amorphous In-Zn-O with In:Zn = 1:3, Zn atom (with a share of the trapped electrons; neighbours O at 1.94, 2.08 and 2.11 Å; nearest metal Zn at 2.45 Å; 2.38 Å from the defect) at interstitial H (charge -1; as a hydroxyl; nearest metals Zn at 2.4 Å, Zn at 2.4 Å, Zn at 2.7 Å, Zn at 2.8 Å and Zn at 2.9 Å)
functional: HSE06 on r2SCAN geometries
remark: such values missed their lab check; a learned potential made the glass; it may ionize in a larger cell; metals trap two of the electrons, and in HSE06 such forms are almost never as stable as charge +1; includes a lasting rearrangement of the glass
C_Q (e²qQ/h) of ⁶⁷Zn: -23.5 MHz
EFG asymmetry parameter η: 0.70

bare m-WO3(001) surface, recoil ejection of WO from the surface, kick along the outward normal to the group WO as a whole, which has 5 W-O bonds to the surface and whose W lies 1.65 Å below the highest atom, 1.08 nm² cell at 0 K, one trajectory after a recoil of 13.67 eV, the departing fragment being the kicked atoms with any ligands that hung on them, less any that have broken away
functional: r2SCAN molecular dynamics
remark: may be off, as the trajectory didn't conserve energy well
total on-site magnetic moment of the departing fragment's atoms at 15.33 fs: 0.00 Bohr magnetons
total on-site magnetic moment of the departing fragment's atoms at 31.24 fs: 0.00 Bohr magnetons
total on-site magnetic moment of the departing fragment's atoms at 52.18 fs: 0.00 Bohr magnetons
total on-site magnetic moment of the departing fragment's atoms at 80.25 fs: 0.00 Bohr magnetons
total on-site magnetic moment of the departing fragment's atoms at 107.25 fs: 0.00 Bohr magnetons
total on-site magnetic moment of the departing fragment's atoms at 137.25 fs: 0.00 Bohr magnetons

hexagonal La2O3 (P-3m1), N on O's site next to N on O's site, charge +2, spin 1, on the O site with 6 La at a mean 2.73 Å and the O site with 4 La at a mean 2.39 Å, about Cs symmetry, nucleus: La with 6 O at 2.31 to 2.75 Å and 1 N at 2.70 Å, 2.7 Å from the atom with the most spin
functional: HSE06 hybrid DFT
remark: the isotropic part lacks core polarization
eigenvalue of the ¹³⁹La hyperfine interaction tensor with the smallest absolute value: 24.3 MHz
intermediate-magnitude principal value of the HFC tensor A(¹³⁹La): 24.5 MHz
¹³⁹La A-tensor principal component (largest in magnitude): 45.7 MHz

amorphous Ga-Zn oxide (Ga:Zn = 2:1), Ga atom (bonded to 4 O; 3.83 Å from the defect) at interstitial H (charge -1; as a hydroxyl; nearest metals Ga at 2.4 Å, Zn at 2.5 Å, Zn at 2.6 Å, Zn at 2.6 Å and Ga at 2.7 Å)
functional: LAK on r2SCAN geometries
remark: such values missed their lab check; a learned potential made the glass; metals trap two of the electrons; includes a lasting rearrangement of the glass
⁷¹Ga QCC (C_Q): 18.3 MHz

gaseous SbH2(tBu), name: (tert-butyl)dihydridoantimony
functional: G0W0@ωB97X-D3(BJ)//ωB97X-D3(BJ)
E_B of occupied level 1 (numbered from the HOMO, degenerate levels grouped): 8.9 eV

an O vacancy with added H near the interface of orthorhombic Hf0.5Zr0.5O2(100) on amorphous SiO2, 1.8 Å into the orthorhombic Hf0.5Zr0.5O2 from interface 1
functional: r2SCAN meta-GGA
remark: one site in one model; a metastable level in HSE06; the same calculation in HSE06 missed its lab check
(+1/0) charge transition level above the VBM of orthorhombic Hf0.5Zr0.5O2: 4.17 eV
(0/-1) charge transition level above the VBM of orthorhombic Hf0.5Zr0.5O2: 3.66 eV

amorphous oxide with a metal composition of In:Ga:Zn = 1:2:1, 10 non-hydroxyl O atoms (those within 4 Å of the defect) at interstitial H (charge +1; as a hydroxyl; nearest metals Ga at 2.5 Å, In at 2.7 Å, In at 3.0 Å, Zn at 3.0 Å and Ga at 3.1 Å)
functional: r2SCAN meta-GGA
remark: not checked against measurements; a learned potential made the glass; without the cell's charged background, about 0.2 eV higher per unit of positive charge
average initial-state O 1s BE shift vs. the same atoms in the defect-free cell: 0.21 eV

S on Si's site near the interface of SiO2 on Si(001) (model 3), 3.7 Å into the Si from interface 1
functional: HISS
remark: one site in one model; one charge is only metastable; the same calculation in HSE06 missed its lab check
energy of the +2/+1 charge transition level above the valence-band maximum of silicon: -0.02 eV

LiF (Fm-3m), cleavage on the (110) plane, cut between atomic planes 1.41 Å apart, with Li and F outermost on both sides
functional: r2SCAN meta-GGA
traction at a rigid opening displacement of 2.6 Å: 1.36 GPa
traction at a rigid opening displacement of 3.6 Å: 0.38 GPa

molybdenum (Im-3m), ordered alloy formed by replacing 1 out of every 16 Mo atoms with Pb, neutral Mo15Pb cell of symmetry Pm-3m, in tension along [100], other stresses relaxed
functional: r2SCAN meta-GGA
volume change at 15% tensile strain: 4.4 %
volume change at 17.5% tensile strain: 4.6 %

aqueous [Ba(H3SiO4)(H2O)8]⁺ ion, capped square antiprismatic, singlet, ligand bound by 1 OH, protonated at O ×2 and coordinated O; ligand, in any protonation state: silicate
functional: ωB97M-V/SMD//B3LYP-D4 with no outer waters
IAO net charge q(Ba): 1.83 e
H3SiO4 ligand charge (IAO): -0.75 e
mean IAO fragment charge per aquo ligand: -0.01 e
net atomic charge of the most positive H from IAO population analysis: 0.423 e

InGaZnO4 (R3m) with Ge on 11.1% of the Zn sites (1.4×10²¹ cm⁻³), crystal with Ga and Zn in separate layers, periodic array of neutral dopants, at the undoped r2SCAN lattice, site symmetry m, no spin-orbit coupling
functional: r2SCAN meta-GGA
remark: the same calculation in HSE06 missed its lab check
theoretical Δ(E_C − E_V) of the pristine host with the same density n of jellium-compensated electrons: -0.001 eV
shift of the absorption edge to higher energy in the dopant-free host with the same number of extra electrons in jellium: 1.893 eV
optical mass of the pristine host at the same free-electron density with compensating jellium: 0.633 m_0
unscreened plasma frequency of the undoped host with the same number of electrons in a jellium background: 2.44 eV